DFT results

compound & symmetry & functional & result \\
\hline
R-3m Bi2Te2S(0001) on P-3m1 HfS2(0001) & - & r2SCAN+rVV10 with HSE06 band edges & valence-band edge of Bi$_2$Te$_2$S above that of HfS$_2$ 1.38 eV; conduction-band edge of Bi$_2$Te$_2$S above that of HfS$_2$ -0.237 eV \\
Zr3AlN & Cmcm & r²SCAN & V/N 17.5 Å3/atom \\